Compound  Space group  Theory  Remark  Enthalpy of formation [eV atom⁻¹]
Zn$_4$C$_3$  R$\bar{3}$m, #166  LDA  doubtful: it includes the strain energy of another functional's geometry  1.27